Task: estimate the r²SCAN+rVV10//PBE0-D3(BJ) result for the gas-phase reaction AlH3(N(CH3)3) → AlH2(N(CH3)3) + H (remark: not checked against measurements).
Answer: Δ_rH(298 K) 352.5 kJ/mol

Task: estimate the r²SCAN+rVV10 result for one H2 molecule in P2O5-SiO2 glass with an atomic ratio Si:P of 8:1 (model composition Si32P4O74) (remark: not checked against measurements; the glass is a bond-switching model).
Answer: gas permeation barrier, taken as the maximum insertion energy along the easiest path through the glass with respect to the free gas (median of 5 supercells) 0.35 eV, permeation barrier including zero-point energy, from the gas phase to the top of the easiest path through the glass (median over 5 cells) 0.48 eV, overall diffusion barrier along the optimal minimum-energy path (MEP) through the glass, referenced to the lowest-energy site (5-cell median) 0.48 eV and ZPE-corrected diffusion barrier (highest point on the lowest-barrier path through the glass, relative to the most stable site, median of 5 cells) 0.54 eV

Task: estimate the r²SCAN+rVV10//rev-vdW-DF2 result for the reaction Al(CH3)2* + RhCl3* → Al(CH3)2Cl* + RhCl2* on Al/Rh-terminated RhAl(110) (remark: the same calculation in rev-vdW-DF2 missed its lab check; close to its periodic image, so may depend on the cell's size; no saddle, as the path falls straight to the products; the top lies below the separated reactants or products).
Answer: ΔE_max of the proposed path vs. separately adsorbed reactants -0.22 eV

Q: What does LAK give for interstitial F in a metal/insulator/metal stack of amorphous SiO2 between Ru(0001) electrodes, with 1.1 more O per nm² (3.5 Å inside the electrode from interface 2, 10.5×10¹³ per cm²) (remark: one site in one model; only its sign was checked against measurements)?
A: The electron barrier shift (positive for an increase in effective work function) is -0.03 eV.

Q: What does HSE06 on r²SCAN+rVV10 geometries give for Ni-doped polar orthorhombic HfO2 (Pca2₁) with Ni on 9.38% of cation sites and charge-compensating vacancies on 4.69% of O sites (stress-free, one quasi-random Hf29Ni3O61 cell, lowest unconstrained path found for polarization reversal in 32 formula units)?
A: The calculated band-gap energy (at the transition state) is 3.9 eV.

Task: estimate the ωB97M-V//ωB97X-D3(BJ) result for the gas-phase dissociative ionization e⁻ + SnCl2(OH) → SnCl2⁺ + OH + 2 e⁻ (remark: not checked against measurements).
Answer: minimum energy thermochemically required for the reaction at 0 K 11.78 eV

Q: What does PBEsol give for Y_Hf in the Ti3AlC(001)/m-HfO2(001)/Ti3AlC(001) stack (2.9 Å from the electrode's outer plane at interface 1, at a site bonded to 6 O, 7.5×10¹³ per cm²) (remark: one site in one model; not checked against measurements)?
A: The formation energy at the electrode's Fermi level (against hcp Y and hcp Hf) is -1.36 eV.

Task: estimate the ωB97M-V//ωB97X-D3(BJ) result for the gas-phase dissociation Ru(Me-amd)(CO)2⁻ → Ru(CO)2 + Me-amd⁻ (Me-amd: N,N'-dimethylacetamidinato) (remark: not checked against measurements).
Answer: energy of dissociation at 0 K 3.84 eV

Task: estimate the transition-state theory on rev-vdW-DF2//r²SCAN+rVV10 result for the reaction O-H* + MoCl5 → O-MoCl4* + HCl at a full inhibitor layer of (dimethylamino)trimethylsilane (bound by SiMe3(NMe2) + H* → SiC3H9* + C2H7N; 0.7 per nm²) on methylated a-SiO2 (SiOCH model) with 2.8 Si-CH3 and 1.4 OH per nm² (1.45 nm² cell, gas at 10 Pa) (remark: not checked against measurements; one patch of a glass that a learned potential made; the slab may have a lower form; with estimated vibrations).
Answer: log k (base 10, k in s⁻¹) for the surface reaction from the adsorbed state at 400 °C -2.8

Q: What does transition-state theory on r²SCAN+rVV10 give for a single Mo adatom on the Mo(211) surface (remark: this method missed its lab check on barriers; the program warned about an electronic state; the slab's magnetism may be an artefact)?
A: The hop frequency per pathway in the second easiest direction at 25 °C is 2.6e-27 s⁻¹, the hop frequency per pathway in the second easiest direction at 100 °C is 1.7e-19 s⁻¹, the hop frequency per pathway in the second easiest direction at 250 °C is 1.3e-10 s⁻¹ and the hop frequency per pathway in the second easiest direction at 400 °C is 1.1e-05 s⁻¹.

Q: What does HSE06 on r²SCAN geometries give for an O atom (bonded to 3 Ga at 1.83 to 1.84 Å) in InGaZnO4 (amorphous, quench rate = 3 K/ps) (defect-free, quenched sample 4) (remark: such values missed their lab check; a learned potential made the glass)?
A: The ¹⁷O quadrupolar coupling constant C_Q is 5.39 MHz.

Q: What does r2SCAN give for the O-O pair (O_i–O_i) in ordered Hf0.5Zr0.5O2 [Pc] (polar orthorhombic phase, Hf and Zr in alternate (001) planes, charge +2, on the O site with 2 Hf at 2.04 to 2.13 Å and 1 Zr at 2.17 Å and the O site with 2 Zr at 2.04 to 2.16 Å and 1 Hf at 2.13 Å)?
A: The O Bader charge (one atom, 2.5 Å from the defect center) is -1.34 e, the q_Bader(O) for one atom 2.7 Å from the defect center (lower of 2 distinct values at this distance) is -1.30 e, the Bader charge of one O atom 2.7 Å from the defect center (higher value of the 2 types at that distance) is -0.73 e, the O Bader charge (one atom, 2.9 Å from the defect center) is -0.76 e, the O Bader charge (one atom, 3.0 Å from the defect center) is -1.32 e and the q_Bader(O) for one atom 3.1 Å from the defect center (lower of 2 distinct values at this distance) is -1.29 e.